* orthorhombic AgAsS [Pnma], (001) surface, 5.9 Å film: PET-OMat-S (machine-learned potential) surface energy per unit area 0.66 J m-2
* Fe9Mo3Co2 [Amm2]: GGA-PBEsol net spin moment 1.45 Bohr magnetons per atom
* tetragonal NbSn₂ [I4/mcm], (101) surface, 8.6 Å film: HSE06 (remark: doubtful: it includes the strain energy of another functional's geometry) surface energy per unit area 1.06 J m-2
* Sc2Rh6B [Fm-3m], neutral B interstitial, 36-atom cell: r²SCAN maximum atomic displacement in the host lattice 0.303 angstrom
* rhombohedral MgLa₂MnO₆ [R-3], (11-20) surface, 5.5 Å film: r²SCAN surface energy per unit area 1.28 J m-2
* triclinic VS₂N₃Br₂ [P-1], point defect Vac_S (q = 0) (site 1 of 2), 32-atom cell, from the pure elements: r2SCAN+D3(BJ) (remark: doubtful) defect formation enthalpy ΔHf -0.30 eV
* ZrBi [P4/nmm]: PET-OMAD-S (machine-learned potential) modulus of rigidity (Hill average) 38.39 GPa, VRH Young's modulus 100.3 GPa, elastic stiffness constant C11 116.0 GPa, elastic stiffness constant C12 83.22 GPa, elastic stiffness constant C13 58.05 GPa, elastic stiffness constant C33 147.6 GPa
* Sr3Au2Ge2 [C2/m]: PET-OMAD-S (machine-learned potential) (remark: without LO-TO splitting) highest phonon wavenumber at q = 0 (without LO–TO splitting) 188 cm-1
* tetragonal TaV₂W₃ [P4/mmm]: SevenNet-l3i5 (machine-learned potential) elastic stiffness constant C44 60.58 GPa, Hill-averaged Poisson ratio 0.402, longitudinal wave velocity of the polycrystalline aggregate 4.650 km/s, polycrystalline transverse sound velocity 1.881 km/s, elastic Debye temperature θD 254.4 K
* Ta2NbCo9 [R-3m]: GGA-PBEsol DOS near EF (about ±0.4 eV) 1.102 states/eV per atom, modulus of rigidity (Hill average) 140.0 GPa, VRH Young's modulus 358.6 GPa, elastic stiffness constant C11 469.1 GPa, elastic stiffness constant C12 184.9 GPa, elastic stiffness constant C13 157.6 GPa
* triclinic AuCuSn₂ [P1], point defect Snᵢ (q = 0), 24-atom cell, from the pure elements: PET-MAD-S 1.6 (machine-learned potential) defect formation enthalpy ΔHf 1.14 eV
* InBi [P-6m2], (11-20) surface, 8.6 Å film: HSE06 (remark: doubtful: it includes the strain energy of another functional's geometry) surface energy per unit area 0.33 J m-2
* kappa-phase Zr₉Mo₄O₃, point defect S_O, 1 in 6: HSE06 DOS near EF (about ±0.4 eV) 0.471 states/eV per atom
* monoclinic Sc₂Mn₂Ga₂C [C2/m], (100) surface, 13.0 Å film: r²SCAN (remark: doubtful) ⟨dNN⟩ 2.209 angstrom, slab thickness d between the centres of the outermost atoms 12.88 angstrom, minimum interatomic distance 1.917 angstrom
* In8Sn [I4/mmm], (001) surface, 5.0 Å film: r²SCAN (remark: doubtful) DOS near EF (about ±0.2 eV) 0.642 states/eV per atom
* Fe2Co2Ni [R3m], (11-20) surface, 4.9 Å film: r²SCAN theoretical band-gap energy 0.00 eV
* Sr4O3F2 [C2/m], (010) surface, 7.2 Å film: GGA-PBEsol surface energy per unit area 0.94 J m-2
* thortveitite-type Y₂Si₂O₇, point defect Cr_Si, 16.7% Cr: r2SCAN+rVV10 theoretical widest DOS gap near the Fermi level EF 2.207 eV, theoretical energy gap between occupied and unoccupied states 2.207 eV
* hexagonal Mg₄Pt₂GaGe [P-6m2], (11-20) surface, 8.7 Å film: GGA-PBEsol work function 4.20 eV
* tetragonal CoNbGe₂ [P4/nmm]: r²SCAN DOS near EF (about ±0.4 eV) 0.565 states/eV per atom
* rhombohedral Hf₂AsP [R3m], point defect Zr_Hf (site 2 of 2), 1 in 26: HSE06 DOS near EF (about ±0.4 eV) 0.135 states/eV per atom
* trigonal Fe₂Ga₃ [P-3m1], (0001) surface, 14.6 Å film: r²SCAN surface energy per unit area 1.74 J m-2
* In3P2As [Cc], (010) surface, 12.6 Å film: LDA electron affinity χ 4.40 eV
* monoclinic Mg₃Zn₃S₄Se₂ [Cm], point defect V_S (q = 0) (site 2 of 4), 36-atom cell, from the pure elements: PET-OMat-S (machine-learned potential) defect formation enthalpy ΔHf 3.94 eV
* monoclinic In₂Ga₂PAs₃ [Pm], point defect V_In (q = 0) (next to 3 As and 1 P), 32-atom cell, from the pure elements: LDA (remark: doubtful: it includes the strain energy of another functional's geometry) defect formation enthalpy ΔHf 3.59 eV
* AlB2-type ZrB₂ [P6/mmm], point defect Sb_Zr, 12.5% Sb: WC DOS near EF (about ±0.4 eV) 0.164 states/eV per atom
* Ta5Rh [P4/mmm], Nb substituting for Ta (site 2 of 3), 1 in 20: r2SCAN+rVV10 ΔE_sub 0.08 eV
* orthorhombic PbO₂ [Pnma], (001) surface, 14.1 Å film: AM05 (remark: doubtful: the cells may differ in a second way, such as a distortion that only some of them made, so their differences needn't come from the stated change) electron affinity χ 7.52 eV
* Sc3Ir2Zn [P4/mmm]: LDA (remark: doubtful) DOS near EF (about ±0.2 eV) 0.371 states/eV per atom
* orthorhombic TiV₃N₂ [Imma]: r²SCAN DOS near EF (about ±0.4 eV) 0.799 states/eV per atom
* rhombohedral YAgOSe [R-3m], (11-20) surface, 7.9 Å film: HSE06 surface energy per unit area 0.46 J m-2
* Ba2MgAu [R3m], (11-20) surface, 4.7 Å film: SCAN+rVV10 (remark: doubtful) DOS near EF (about ±0.2 eV) 0.865 states/eV per atom